[PBEsol] Hf3ZrTi4Si8 in Pm, neutral missing Ti atom (v_Ti) (site 1 of 4), supercell size: 32 atoms: average nearest-neighbor outward relaxation at the defect site = -0.070 Å, greatest distance moved by any host atom = 0.111 Å
[PBEsol] luzonite-type Ga3InP4 in P-43m, neutral missing Ga atom (v_Ga), supercell size: 32 atoms: average nearest-neighbor outward relaxation at the defect site = -0.191 Å, greatest distance moved by any host atom = 0.279 Å
[r2SCAN] K2PdC2 in P-3m1, neutral missing Pd atom (v_Pd), supercell size: 30 atoms: average nearest-neighbor outward relaxation at the defect site = 0.010 Å, greatest distance moved by any host atom = 0.096 Å
[PBEsol] Ba3ZrTi2O9 in Cmm2, neutral missing Ba atom (v_Ba) (site 2 of 2), supercell size: 30 atoms: average nearest-neighbor outward relaxation at the defect site = 0.074 Å, greatest distance moved by any host atom = 0.097 Å
[PBEsol] InAlSb2 in P3m1, neutral Al on the In site (Al_In), supercell size: 36 atoms: average nearest-neighbor outward relaxation at the defect site = -0.115 Å, greatest distance moved by any host atom = 0.122 Å
[PBEsol] MgZnGeO4 in Imma, neutral missing Ge atom (v_Ge), supercell size: 28 atoms: average nearest-neighbor outward relaxation at the defect site = 0.276 Å, greatest distance moved by any host atom = 0.308 Å
[PBEsol] Co3S4 in I41/amd, neutral Co on the S site (Co_S), supercell size: 28 atoms: average nearest-neighbor outward relaxation at the defect site = 0.071 Å, greatest distance moved by any host atom = 0.083 Å
[PBEsol] Ta5NbN6 in Cm, neutral Ta vacancy (site 3 of 4), 24-atom cell: average nearest-neighbor outward relaxation at the defect site = 0.104 Å, greatest distance moved by any host atom = 0.162 Å